Calculated properties

We ran PBEsol ΔSCF on HSE06 geometries on a Ga atom (bonded to 4 P at 2.36 Å; 2.7 Å into the GaP from the interface) in a stack of GaP grown pseudomorphically on Si(001) (remark: atoms' shifts narrowly missed their lab check; one small model of the interface) and found that its core-level shift (CLS) of Ga 2p from its mean binding energy at interior sites of the GaP is -0.02 eV, its initial-state (IS) term of the Ga 2p core-level shift (CLS) with the mean line inside the GaP set to zero is 0.01 eV and its electronic relaxation contribution to the Ga 2p BE shift from the average over interior gallium atoms of the GaP is -0.03 eV.
We ran r2SCAN-D4//PBE0-D3(BJ) on the gas-phase reaction GeF4 → GeF3 + F and found that its bond dissociation enthalpy at 298 K is 505.4 kJ/mol.
We ran LAK with a full core hole on r2SCAN geometries on an O atom (neighbours Zn at 1.87 Å (which has 3 O), Zn at 2.06 Å (5 O), In at 2.09 Å (5 O), Zn at 2.13 Å (5 O); 2.45 Å from the defect) at an O vacancy (charge +2; the missing O was bonded to 1 In and 3 Zn; nearest metals Zn at 2.0 Å, Zn at 2.3 Å, In at 2.6 Å, Zn at 2.7 Å and Zn at 3.3 Å) in amorphous In-Zn-O with In:Zn = 1:3 (1 eV smearing, energy calibration from the experimental ZnO peak position) (remark: such values missed their lab check; a learned potential made the glass) and found that its oxygen K-edge photoabsorption onset (defined by σ reaching 0.25 Mb) is 531.52 eV, its centroid energy of the O K-edge absorption spectrum between 528 and 548 eV is 538.68 eV, its O K-edge XAS peak position (1st of 4 peaks) is 533.3 eV, its O K-edge NEXAFS peak energy (2nd peak out of 4) is 539.6 eV, its position of the 3rd of 4 oxygen K-edge X-ray absorption peaks is 541.5 eV and its E$_{peak}$ (O K-edge XAS, peak 4 of 4) is 546.1 eV.
We ran rev-vdW-DF2 on Mo(PF$_3$)$_6$_ads on molybdenum (110) and found that its change in zero-point energy upon adsorption is 0.02 eV, its sum of net atomic Bader charges over the adsorbate is -0.16 e, its adsorbate-induced work function change, one adsorbate per 1.75 nm² is -0.16 eV and its highest adsorbate normal-mode frequency (harmonic approximation) is 909 cm-1.
We ran rev-vdW-DF2 on the reaction TaI4* → TaI3* + I* on Al-terminated Al3Ta(110) and found that its Ta–I distance in the transition state, breaking bond is 3.54 Å, its rigid-slab imaginary frequency at the first-order saddle point, given as a positive number is 45 cm-1, its net charge on the adsorbate at the saddle point (Bader partitioning) is -1.88 e and its ΔZPE‡ (forward) is -0.01 eV.
We ran r²SCAN on Mn substituting for Zn in GaInZnO$_4$ (R3m) and found that its Mn site-projected magnetic moment inside the PAW augmentation sphere, defect charge +1 is 3.67 μB and its Mn site-projected magnetic moment inside the PAW augmentation sphere, defect charge 0 is 4.46 μB.
We ran scalar-relativistic ωB97M-V on a pair of neutral He and Pb atoms in vacuum (ΔE = E$_{pair}$ − ΣE_atom, lowest electronic state identified) (remark: not checked against measurements; lacks spin-orbit coupling, which matters here) and found that its two-body interaction energy at 2 Å separation is 0.489 eV, its two-body interaction energy at 2.2 Å separation is 0.197 eV, its two-body interaction energy at 2.4 Å separation is 0.066 eV and its two-body interaction energy at 2.6 Å separation is 0.012 eV.
We ran B3LYP-D4/C-PCM with no outer waters on the water-solvated [Zn(NO$_3$)$_2$(H$_2$O)$_4$] complex (octahedral, singlet, ligand bound by 2 O; ligand, in any protonation state: nitrate) and found that its distance from the most positive H to its bonded O atom is 0.971 Å, its zero-point vibrational energy (ZPVE) is 342.0 kJ/mol and its coordination number of the Zn center is 6.
We ran r2SCAN+rVV10 on a bilayer of α-In2Se3-type In2S3 (fourfold side down) on α-In2Se3-type In2S3 (fourfold side up) with its upper layer shifted 5/6 of the cell's long diagonal from AcBbA AcCbA stacking (sites lettered from the bottom, anions in capitals, AcBbA BaAcB is at 1/3) (remark: not checked against measurements; a layer's own planes slip at some shifts, so it may keep its form only by symmetry) and found that its energy relative to AcBbA BaAcB stacking is 55.23 meV per unit cell and its d$_{int}$ (distance between the layers' facing atomic planes) is 3.357 Å.
When an O atom (bonded to 3 In; 2.75 Å from the defect) at an O vacancy holding two H (charge 0; as two H on metals; the missing O was bonded to 3 In and 1 Ga; nearest metals Ga at 1.9 Å, In at 2.3 Å, In at 2.6 Å, In at 2.6 Å and Ga at 3.3 Å) in amorphous In-Ga-Zn oxide (In:Ga:Zn = 2:1:2) is calculated with r²SCAN (remark: such values missed their lab check; a learned potential made the glass), the ¹⁷O NMR quadrupolar coupling parameter C_Q is 5.73 MHz and the quadrupole asymmetry parameter η is 0.82.
When the intrinsic stacking fault on (111) in a random fcc Al0.917Ge0.083 alloy (without segregation) is calculated with r²SCAN (remark: rough), the dilation normal to the fault plane is 0.10 Å.
We ran CCSD(T)//ωB97X-D3(BJ) on e + Y(SiH$_3$)$_3$ → SiH$_3$ + Y(SiH$_3$)$_2$+ + 2e (dissociative ionization, gas phase) (remark: not checked against measurements; a ground state's spin is unsure) and found that its 0 K thermochemical threshold energy is 8.76 eV.
When P substituting for O in MgO (Fm-3m) (charge +2, spin 1/2, about C2 symmetry, nucleus: O with 6 Mg at 2.07 to 2.14 Å, 3.24 Å from the atom with the most spin, mean of 2 alike) is calculated with HSE06 (remark: this charge is never the stable one), the PAW-sphere p spin population of the atom is 0.011 electrons.
When the reaction [CH3O3S]* + Ru(tmm)(CO)3 → [CH3O3S]Ru(tmm)(CO)2* + CO (Ru(tmm)(CO)3 = tricarbonyl(trimethylenemethane)ruthenium) at a full inhibitor layer of methanesulfonic acid (bound by MeSO3H → CH3SO3* + ½ H2; 5.7 per nm²) on Ru(0001) (clean surface) (surface cell area 1.57 nm²) is calculated with optB88-vdW//r2SCAN+rVV10 (remark: not checked against measurements; a product has no bond to the surface, and might desorb), the ΔE$_r$ for forming the adsorbed products from the non-interacting reactants is 0.00 eV and the ΔE, separated reactants → separated products is 0.15 eV.
When the reaction CH2NH2* → CHNH2* + H* on Hf/N-terminated HfN(100) is calculated with rev-vdW-DF2 (remark: the program warned about an electronic state), the C–H distance in the transition state, breaking bond is 1.86 Å, the rigid-slab imaginary frequency at the first-order saddle point, given as a positive number is 637 cm-1, the net charge on the adsorbate at the saddle point (Bader partitioning) is -0.69 e and the ΔZPE‡ (forward) is -0.18 eV.
We ran r²SCAN on the fcc-Ir$_{0.75}$Pt$_{0.25}$ random alloy and found that its average Bader atomic charge of Ir is 0.04 e and its average Bader atomic charge of Pt is -0.13 e.
When the recoil ejection of F from the surface of (100)-oriented Si slab with a 2×1 reconstruction and every dimer atom singly terminated by F (outermost F atom with 1 F-Si bond to the surface, recoil along the outward surface normal, 1.18 nm² cell, 0 K) is calculated with r²SCAN (remark: this method missed its lab check on differences between elements' cohesive energies), the neutral F removal energy at frozen geometry is 5.72 eV.
When the gas-phase dissociative electron attachment e⁻ + Zn(nBu) → Zn + nBu⁻ is calculated with B2GP-PLYP-D3(BJ)//ωB97X-D3(BJ) (remark: not checked against measurements), the 0 K thermochemical threshold energy is 0.57 eV.
When the reaction Al(CH3CH(CH2)CH3)2(Me-amd)* → Al(CH3CH(CH2)CH3)(Me-amd)* + CH3CH(CH2)CH3* on Al-terminated θ-CuAl2(001) (Me-amd: N,N'-dimethylacetamidinate) is calculated with RPBE//rev-vdW-DF2 (remark: the reactant is unbound in this method, so this means little), the activation barrier relative to the adsorbed reactant is 0.87 eV.
When the band of the C-C stretch of CH3 bonded to C (mixed with the N-C stretch of CH3 bonded to N; the higher in wavenumber of 2 such; one mode per cell) at the reacting site after the step O-H* + Hf(NEtMe)4 → O-Hf(NEtMe)3* + HNEtMe on Ge(100)-(2×1) with coadsorbed OH and H (one pair per dimer, all OH along one edge of the dimer row) (1.3 nm² surface cell) is calculated with rev-vdW-DF2 (remark: not checked against measurements; the product may have lower forms), the out-of-plane IR intensity per cell is 2.0 km/mol.
We ran r2SCAN+rVV10 on In-doped wurtzite Al$_{0.75}$Sc$_{0.25}$N with In on 12.5% of cation sites (zero stress, one Al$_{30}$Sc$_{12}$In$_6$N$_{48}$ special quasirandom structure (SQS)) and found that its mean Bader net atomic charge on aluminum is 2.49 e, its mean Bader net atomic charge on indium is 1.54 e, its mean Bader net atomic charge on scandium is 1.89 e and its mean Bader net atomic charge on nitrogen is -2.22 e.
We ran PBE0-D3(BJ) on gaseous HfCp2(NH2)2 and found that its μ is 0.31 D, its HOMO eigenvalue is -5.69 eV, its computed ε$_{LUMO}$ − ε$_{HOMO}$ is 5.46 eV, its zero-point correction is 576.5 kJ/mol, its S°_298 is 480 J/(mol K) and its harmonic wavenumber of the strongest infrared band is 816 cm-1.
When the reaction TiCpCl2* → TiCpCl* + Cl* on Al-terminated Al3Ti(110) is calculated with harmonic transition-state theory on rev-vdW-DF2 (remark: this method missed its lab check on barriers), the log₁₀ of the forward rate constant k$_f$ (s⁻¹) at 200 °C is 9.8, the log₁₀ of the forward rate constant k$_f$ (s⁻¹) at 300 °C is 10.3, the log₁₀ of the forward rate constant k$_f$ (s⁻¹) at 400 °C is 10.7 and the log10 of the reverse rate constant in s⁻¹ at 300 °C, per site at unit coverages is 11.5.
We ran harmonic transition-state theory on r2SCAN+rVV10//rev-vdW-DF2 on the reaction of adsorbed cyclo[CCHCH(O)CHCHCH] with adsorbed O to adsorbed cyclo[CCCH(O)CHCHCH] and OH on Rh(211) (remark: the same calculation in rev-vdW-DF2 missed its lab check on barriers; the slab's lower magnetic state isn't used) and found that its log10 of the forward rate coefficient in s⁻¹ per surface site at 200 °C, for unit coverages of the reactants is -0.2, its log10 of the forward rate coefficient in s⁻¹ per surface site at 300 °C, for unit coverages of the reactants is 2.1, its log10 of the forward rate coefficient in s⁻¹ per surface site at 400 °C, for unit coverages of the reactants is 3.7 and its log10 of the reverse rate constant in s⁻¹ at 300 °C, per site at unit coverages is -3.5.
We ran RPBE ΔSCF on r2SCAN+rVV10 geometries on a C atom (in C11H22HfN3; bonded to 2 C and Hf, and to Al and Ru of the surface) of reacted HfCp(NMe2)3 (split into C11H22HfN3 (on Al and Ru) and H (on Ru)) on bare RuAl (110) substrate (1.00 nm⁻² coverage) (remark: its lab check passed, but had no case like this; other products may be lower) and found that its C 1s XPS peak position on a Fermi-referenced binding-energy scale calibrated with one measured line is 283.78 eV.
When AlN (wurtzite), Ca content 8.33% and Hf content 8.33% of cation sites (zero stress, one Al$_{40}$Ca$_4$Hf$_4$N$_{48}$ special quasirandom structure (SQS)) is calculated with r²SCAN, the c-axis longitudinal speed of sound under open-circuit conditions is 8.89 km/s.
When the gas-phase reaction Li(thd) → Li + thd (thd: 2,2,6,6-tetramethyl-3,5-heptanedionato) is calculated with CCSD(T)//PBE0-D3(BJ) (remark: not checked against measurements), the bond dissociation enthalpy at 298 K is 490.2 kJ/mol.
When the gas-phase oxidative-addition pathway from Rh(CH$_2$CHCH$_2$)(CO)$_2$ + H$_2$ to RhH$_2$(CH$_2$CHCH$_2$)(CO)$_2$ is calculated with transition-state theory with Eckart tunneling on r2SCAN-D4//ωB97X-D3(BJ) (remark: the same calculation in ωB97M-V missed its lab check on rates; may be far slower at low pressure), the log10(k$_∞$/cm³ molecule⁻¹ s⁻¹) at 100 °C is -17.8, the log10(k$_∞$/cm³ molecule⁻¹ s⁻¹) at 200 °C is -16.6, the log10(k$_∞$/cm³ molecule⁻¹ s⁻¹) at 300 °C is -15.8 and the log10(k$_∞$/cm³ molecule⁻¹ s⁻¹) at 400 °C is -15.2.
We ran ωB97M-V//r2SCAN+rVV10 on SiCl$_4$ adsorbed on the bare a-HfO$_2$ surface (a = amorphous) (molecular adsorbate, areal density 0.84 nm⁻²) (remark: not checked against measurements; one small patch, and a learned potential made the glass; at best metastable, as a reacted form is lower in r2SCAN+rVV10) and found that its electronic adsorption energy ΔE$_{ads}$, exothermic negative is -1.62 eV.
When the band of the rock of CH3 bonded to N (mixed with the antisymmetric deformation of CH3 bonded to N; the highest in wavenumber of 3 such; 2 modes per cell) at the reacting site after the step O-H* + HfCp(NMe2)3 → O-Hf(C5H5)(NMe2)2* + HNMe2 on α-cristobalite SiO$_2$(101) surface with 4.9 single silanol groups per nm² (1.6 nm² surface cell) is calculated with r2SCAN+rVV10 (remark: the product may have lower forms), the assigned motion's contribution to the vibrational band is 63 %.
We ran LAK on VHfP (Pnma) (r2SCAN cell and atomic positions, with c > a > b) and found that its (ρ₀λ)_a, constant mean free path is 21.3 ×10⁻¹⁶ Ω m², its resistivity–mean free path product for transport along b, constant-λ approximation is 27.8 ×10⁻¹⁶ Ω m², its ρ₀λ product along c (constant mean free path approximation) is 21.4 ×10⁻¹⁶ Ω m² and its ρλ (constant λ, from direction-averaged σ) is 23.1 ×10⁻¹⁶ Ω m².
We ran r2SCAN-D4//PBE0-D3(BJ) on the gas-phase reaction SbCl2(OtBu) → SbCl2 + OtBu (remark: not checked against measurements) and found that its bond dissociation enthalpy at 298 K is 286.4 kJ/mol.